Simulation summary

Calculations on tetragonal Sn₈CSi (I-4, tetragonal) with PBEsol (remark: without LO-TO splitting) yield a highest Γ-point phonon frequency of 519 cm-1.
With r2SCAN, we obtain for monoclinic HgYOSe (C2, monoclinic) (remark: doubtful; without LO-TO splitting) a highest Γ-point phonon frequency of 534 cm-1.
With r²SCAN+rVV10, we obtain for monoclinic NiAlF₆ (C2/m, monoclinic) (remark: without LO-TO splitting) a highest Γ-point phonon frequency of 685 cm-1.
Calculations on tetragonal La₂Mn₂O₃Te₂ (I4/mmm, tetragonal) ((100) plane strained biaxially by -1.6%) with r2SCAN (remark: without LO-TO splitting) yield a highest Γ-point phonon frequency of 438 cm-1.
Calculations on rhombohedral InAl₃As₂Sb₂ (R3m, rhombohedral) with PET-OMAD-S (machine-learned potential) (remark: without LO-TO splitting) yield a highest Γ-point phonon frequency of 348 cm-1.
With r2SCAN, we obtain for trigonal ordered RbSe₀.₇₅S₀.₂₅ (P3m1, trigonal) (remark: without LO-TO splitting) a highest Γ-point phonon frequency of 359 cm-1.
With HSE06, we obtain for trigonal NaScCdF₆ (P3, trigonal) (remark: without LO-TO splitting) a highest Γ-point phonon frequency of 459 cm-1.
With PET-OMat-S (machine-learned potential), we obtain for hexagonal Sr₃BSbO₃ (P6₃/mmc, hexagonal) (remark: without LO-TO splitting) a highest Γ-point phonon frequency of 1185 cm-1.
Calculations on tetragonal cesium niobate (P4mm, tetragonal) with PBEsol (remark: without LO-TO splitting) yield a highest Γ-point phonon frequency of 857 cm-1.
With r2SCAN, we obtain for orthorhombic BaSrLa₂Pt₈ (Immm, orthorhombic) (remark: without LO-TO splitting) a highest Γ-point phonon frequency of 184 cm-1.
Calculations on rhombohedral Pb₃CdS₂Se₂ (R-3m, rhombohedral) with r2SCAN (remark: without LO-TO splitting) yield a highest Γ-point phonon frequency of 238 cm-1.
Calculations on orthorhombic copper germanium selenide (Imm2, orthorhombic) ((001) plane strained biaxially by +0.5%) with PBEsol (remark: without LO-TO splitting) yield a highest Γ-point phonon frequency of 261 cm-1.
Calculations on trigonal BaOsAsO₆ (P312, trigonal) with r2SCAN (remark: not the ground state; without LO-TO splitting) yield a highest Γ-point phonon frequency of 731 cm-1.
With r2SCAN, we obtain for orthorhombic ordered YAs₀.₇₅Sb₀.₂₅ (Cmmm, orthorhombic) (remark: without LO-TO splitting) a highest Γ-point phonon frequency of 210 cm-1.
Calculations on MoPd3 (R-3m) (+4.5% shear strain between [1-100] and [11-20]) with r2SCAN (remark: without LO-TO splitting) yield a highest Γ-point phonon frequency of 233 cm-1.
With PBEsol+D3(BJ), we obtain for cubic NaBaBi (F-43m, cubic) (remark: doubtful; without LO-TO splitting) a highest Γ-point phonon frequency of 136 cm-1.
Calculations on tetragonal Ti₂TaSb (P4/mmm, tetragonal) with r2SCAN (remark: without LO-TO splitting) yield a highest Γ-point phonon frequency of 258 cm-1.
Calculations on cubic TiOs₂Si (Fm-3m, cubic) with PBEsol (remark: without LO-TO splitting) yield a highest Γ-point phonon frequency of 303 cm-1.
Calculations on wurtzite-stannite MgCu₂SiSe₄ (uniaxial strain ε = +1.2% along [010]) with PBEsol (remark: without LO-TO splitting) yield a highest Γ-point phonon frequency of 406 cm-1.
With PET-OMat-S (machine-learned potential), we obtain for monoclinic Pb₄Cd₂S₃Se₃ (C2/m, monoclinic) (uniaxial strain ε = +1.5% along [010]) (remark: without LO-TO splitting) a highest Γ-point phonon frequency of 198 cm-1.
With BEEF-vdW, we obtain for cubic AcSCl (F-43m, cubic) ((111) plane strained biaxially by -0.5%) (remark: without LO-TO splitting) a highest Γ-point phonon frequency of 216 cm-1.
Calculations on tetragonal Ti₃InGa₂ (P4/mmm, tetragonal) with PBEsol (remark: without LO-TO splitting) yield a highest Γ-point phonon frequency of 266 cm-1.
With r2SCAN, we obtain for KNaZnO2 (C2/c) (remark: without LO-TO splitting) a highest Γ-point phonon frequency of 540 cm-1.
Calculations on tetragonal RuIn₃ (P4₂/mnm, tetragonal) ([001]–[110] shear strain: +1.2%) with PBEsol (remark: without LO-TO splitting) yield a highest Γ-point phonon frequency of 249 cm-1.